DFT results

PBE gives WOsIr3Cu5 (P4/mmm, no. 123) (treated as non-magnetic) a calculated density of 15.70 g/cm^3, an E_coh per atom of 5.71 eV per atom and an electronic density of states at the Fermi level N(EF) of 0.51 per eV per atom.

r²SCAN gives EuLu2O4 (Cmcm) a calculated density of 9.66 g/cm^3, a ΔE vs. competing phases of 27 meV/atom, an E_coh per atom of 6.77 eV per atom and an electronic density of states at the Fermi level N(EF) of 0.14 per eV per atom.